First-principles data

* SiO2 on (11-20)-oriented SiC (4H polytype), Si atom (bonded to 3 C at 1.89 to 1.94 Å and 1 Si at 2.43 Å; 1.5 Å from the defect's centre; 0.7 Å into the 4H-SiC from the interface) at an O vacancy (charge 0; 0.6 Å into the amorphous SiO2 from the interface) in a stack: PBEsol ΔSCF on HSE06 geometries (remark: atoms' shifts narrowly missed their lab check; one small model of the interface; the frozen core made Si's shifts 12% too large in test molecules) change in the same atom's Si 2p binding energy on introducing the defect -0.57 eV, initial-state part of the defect-induced Si 2p BE shift (same atom, with vs. without the defect) -0.19 eV, final-state component of the Si 2p CLS vs. the same atom in the defect-free cell -0.38 eV
* adsorbate-free Al(111), gain peak (mostly the rock of CH3 bonded to N; the 3rd highest in wavenumber of 3 such) in the infrared difference spectrum (after less before, reacting groups only, field normal to the surface, 20 cm-1 line width) of the step Hf(NMe2)4 → Hf(NMe2)3* + NMe2*, 1.1 nm² supercell: r2SCAN+rVV10 (remark: such values missed their lab check in r2SCAN+rVV10; the product may have lower forms) harmonic frequency 1068 cm^-1
* H2O2(ads) → OOH(ads) + H(ads) on Ir(111) at a PF3 precoverage of 2.9 nm⁻², 1.03 nm² surface supercell: harmonic transition-state theory on r2SCAN+rVV10//rev-vdW-DF2 (remark: the same calculation in rev-vdW-DF2 missed its lab check on clean surfaces' barriers; may be too fast, as any rise to the separated fragments isn't counted; a reactant or product has no intact minimum; further bonds break past the saddle) log10 of the forward rate constant in s⁻¹ at 200 °C 7.2, log10 of the forward rate constant in s⁻¹ at 300 °C 8.1, log10 of the forward rate constant in s⁻¹ at 400 °C 8.8
* HfZrO4 (P-1), interstitial Ar, an ordered alloy: r2SCAN with HSE06 band edges (remark: the carriers may be the host's own; a lower state may be missing) zero-phonon line for electron capture in charge state +2 3.55 eV
* non-crystalline In-Zn oxide of metal composition In:Zn = 1:1, In atom (bonded to 5 O; 3.98 Å from the defect) at an O vacancy (charge +2; the missing O was bonded to 4 In; nearest metals In at 2.2 Å, In at 2.3 Å, In at 2.4 Å, In at 2.8 Å and Zn at 3.2 Å): r2SCAN (remark: not checked against measurements; a learned potential made the glass; without the cell's charged background, about 0.2 eV higher per unit of positive charge; with the core hole its sign may differ) In 1s BE shift (initial state only) vs. mean In BE of the defect-free film 0.55 eV, initial-state In 1s core-level shift (CLS) from the same atom's binding energy in the pristine structure 0.02 eV
* amorphous oxide with a metal composition of In:Ga:Zn = 2:3:1, Ga atom (bonded to 5 O at 1.87 to 2.01 Å), pristine, quenched model 3: r2SCAN with semicore states (remark: such values missed their lab check; a learned potential made the glass) gallium-71 quadrupolar coupling C_Q -8.0 MHz
* wurtzite GaN, complex of a substitutional manganese impurity at the gallium site and a substitutional magnesium impurity at the gallium site, charge 0, spin 3/2, about Cs symmetry, nucleus: Ga with 4 N at 1.93 to 2.01 Å, 3.18 Å from the atom with the most spin: PBEsol on HSE06 geometries nuclear quadrupole coupling constant (NQCC) of gallium-69 17.9 MHz, local spin population from Voronoi analysis 0.006 electrons
* α-cristobalite SiO2(101) surface with 4.9 Si-CH3 groups per nm², etch step (*O)3Si(CH3) + HF(g) + NH3(g) → (*O)2SiF(CH3) + *OH + NH3(g) (HF breaking the Si-O back bond, with NH3 as the proton's relay), 1.63 nm² supercell: HSE06-D3(BJ)//r2SCAN+rVV10 with a ωB97M-V cluster correction (remark: r2SCAN+rVV10 missed its lab check on barriers; the saddle may be that of another motion) activation energy from the adsorbed state 1.18 eV, E_TS (relative to separated reactants) 0.28 eV, ΔE‡_rev (adsorbed products → TS) 0.37 eV, maximum energy increase from any state to any later state along the reaction path, counting desorption 1.18 eV
* zircon (ZrSiO4), complex of a substitutional phosphorus impurity at the silicon site and a substitutional aluminum impurity at the silicon site, charge +1, spin 1/2, about Cs symmetry, nucleus: O with 1 Si at 1.63 Å and 2 Zr at 2.12 to 2.31 Å, 2.79 Å from the atom with the most spin, mean of 2 alike: r2SCAN on HSE06 geometries (remark: in a test radical the isotropic part was over 25% off the all-electron value) ¹⁷O hyperfine coupling (A_xx + A_yy + A_zz)/3 -6.76 MHz, ¹⁷O anisotropic HFCC A_aniso (A∥ = A_iso + 2A_aniso) -7.38 MHz
* In2O3 (Ia-3), bixbyite-type structure, in tension along [111], other stresses relaxed: r2SCAN In-O bond length (most elongated bond of this type) under a tensile strain of 12.5% 2.689 Å, In-O bond length (most elongated bond of this type) under a tensile strain of 13.3% 2.763 Å, In-O bond length (most elongated bond of this type) under a tensile strain of 15% 2.932 Å, In-O bond length (most elongated bond of this type) under a tensile strain of 17.5% 3.215 Å
* interstitial Ca in amorphous Ta3N5, charge state +2, E_F at midgap, averaged over the lowest-energy site of each cell: PBEsol on r2SCAN geometries (remark: not checked against measurements; a learned potential made the glass) heat of solution relative to bulk Ca -5.04 eV, dissolution energy with respect to a free Ca atom -7.14 eV
* cubic Y2O3, complex of an oxygen interstitial and a substitutional silicon impurity at the yttrium site, most favourable atomic arrangement for each defect charge: DD-r2SCAN (remark: not checked against measurements) lowest principal value of the defect elastic dipole, q = +1, Fermi energy at the valence-band maximum (expansion positive) -8.1 eV, intermediate principal value of the force dipole tensor (elastic dipole, positive for dilation of the crystal) in the +1 charge state, E_F at the valence band top -3.8 eV, largest eigenvalue of the defect force-dipole tensor at charge +1, with the Fermi level at the valence band edge (positive when the defect expands the lattice) 0.3 eV